| Compound | Space group | System | Functional | Remark | Result |
|---|---|---|---|---|---|
| CsTaF₆ | Fm3̄m | - | TM | doubtful | electron effective mass 7.52 m₀ |
| In₃Al₂P₂Sb₃ | R3m | -1.5% biaxial strain parallel to (0001) | PBEsol0 | - | atomic volume 27.4 Å³ per atom |
| ZnNi₂AuN | P4/mmm | cell parameters taken from MgNi₂AuN | r²SCAN | - | DOS within ~0.2 eV of EF 0.594 states/eV per atom; maximum local spin moment 0.000 Bohr magnetons; Drude plasma energy ħω_p averaged over directions 3.444 eV; in-plane Drude plasma frequency 3.192 eV; Drude ħω_p (c-axis component) 3.901 eV; directionally averaged resistivity–mean free path product 13.14 10⁻¹⁶ Ω m² |
| TaZr₂Mn | Immm | cell parameters taken from TaNb₂Mn | GGA-PBEsol | - | lowest optical phonon frequency at Γ (imaginary shown as negative) 111.4 1/cm |
| BaSrMgAs₂ | Cmc2₁ | - | PET-OMAD-S+D3(BJ) (machine-learned potential) | - | bulk modulus B 41 GPa |
| Bi6O8S | R-3 | - | LDA | doubtful | hole conductivity effective mass (directional harmonic mean) 1.511 m₀ |
| ZrS2 | Fd-3m | - | r²SCAN | - | Voigt-Reuss-Hill Poisson ratio ν_VRH 0.224; longitudinal wave speed cL in a polycrystal 4.838 km s⁻¹; polycrystalline shear wave velocity 2.885 km s⁻¹; Debye temperature from elastic wave velocities 330.4 K |
| HfGe₃Zr₄N₂ | Fmmm | - | r²SCAN+SOC | - | DOS within ~0.2 eV of EF 0.653 states/eV per atom |
| Cd₄HgS₄Te | Imm2 | (001) biaxial strain, ε∥ = +2%, ε⊥ = 0 | PET-OMat-S (machine-learned potential) | - | lowest optical phonon frequency at Γ (imaginary shown as negative) 28.03 1/cm |
| LaH2I | P-3m1 | - | HSE06+D3 | - | calculated band gap 2.99 eV |
| Hf₄Mn | I4/m | cell parameters taken from Ta₄Mn | GGA-PBEsol | - | lowest optical phonon frequency at Γ (imaginary shown as negative) 61.87 1/cm |
| K₂BeO₂ | I4/mmm | - | GGA-PBEsol | - | calculated direct gap Eg,dir 2.731 eV |
| CrTaF6 | Fm-3m | - | PET-OMat-S (machine-learned potential) | doubtful: the cell is unstable against strain in DFT | stiffness matrix element C11 -1102 GPa; stiffness matrix element C12 652.0 GPa; stiffness matrix element C44 6.07 GPa |
| Rb₂LiTlCl₆ | Fm3̄m | - | r²SCAN+D4 | - | lowest optical phonon frequency at Γ (imaginary shown as negative) -37.56 1/cm; average high-frequency dielectric constant 3.099; zero-frequency electronic refractive index (directional average) 1.760; linear birefringence (e-ray index minus o-ray index) 0.000 |
| RbAuSeSO₈ | P1 | - | LDA | - | formation energy from the elements -1.27 eV atom⁻¹ |
| GaAlB2N4 | R3m | +1% biaxial strain in the (0001) plane | BLYP | - | calculated band gap 3.11 eV |
| ScCd₂BiO₆ | R3 | cell parameters taken from ScZn₂BiO₆ | r²SCAN | - | mean nearest-neighbour (NN) spacing 2.030 Å; Cd-site bond length averaged over the 3 nearest neighbours 2.130 Å |
| FeCo₂PtN | P4/mmm | - | rVV10 | - | calculated band gap 0.00 eV |
| RbScTe₂ | R3̄m | - | GGA-PBEsol | - | lowest optical phonon frequency at Γ (imaginary shown as negative) 67.87 1/cm |
| NaSr₂SbO | P4/mmm | - | HSE | - | calculated direct gap Eg,dir 1.031 eV; hole conductivity effective mass (directional harmonic mean) 0.181 m₀ |
| In₃Al₃P₅Sb | P3m1 | - | HSE03 | doubtful: the gap is so narrow that the bands may be crossed or inverted | calculated band gap 0.10 eV |
| Ga₄Te₃Se | Pm | under +1.5% shear between [100] and [010] | rVV10 | doubtful: the gap is so narrow that the bands may be crossed or inverted | calculated direct gap Eg,dir 0.209 eV |
| Mg₃Hf₂ZrPd₆ | Immm | - | vdW-DF2 | - | formation energy from the elements -0.72 eV atom⁻¹ |
| RuNiGaAl | Pmmm | - | r²SCAN | - | cell parameter a 3.029 Å; unit-cell parameter b 4.070 Å; cell parameter along the c axis 4.092 Å; density 8.441 g/cc; mean nearest-neighbour (NN) spacing 2.537 Å |
| Cd₂SnO₄ | C2/m | - | r²SCAN | - | density 7.244 g/cc; mean nearest-neighbour (NN) spacing 2.089 Å; cell parameter a 11.05 Å; unit-cell parameter b 3.268 Å; cell parameter along the c axis 5.730 Å; conventional unit cell angle β 115.5 degrees |
| TiPtSi | F4̄3m | +0.5% biaxial strain parallel to (001) | PET-MAD-S 1.6 (machine-learned potential) | - | strain energy 0.525 meV atom⁻¹; avg. in-plane stress (+ = tension) 1.073 GPa |
| In₃GaP₃As | Amm2 | - | MACE-MPA-0 (machine-learned potential) | - | lowest optical phonon frequency at Γ (imaginary shown as negative) 53.02 1/cm |
| SnSi₇ | Cmm2 | - | HSE | doubtful: it includes the strain energy of another functional's geometry | formation energy from the elements 0.17 eV atom⁻¹ |
| Fr2AsIBr4 | I4mm | - | PET-MAD-S 1.6 (machine-learned potential) | - | atomic volume 41.7 Å³ per atom |
| YGe₃ | Cmcm | uniaxially strained by +1% along [010] | r²SCAN+D3(BJ)-ATM | - | atomic volume 20.5 Å³ per atom |
| CdIr₂Sn₂ | P3̄m1 | +3% biaxial strain parallel to (0001) | HISS | without LO-TO splitting | highest optical phonon frequency at Γ 218 1/cm |
| In3GaSe3S | R3m | at 3 GPa | r²SCAN+D3(BJ) | - | atomic volume 25.3 Å³ per atom |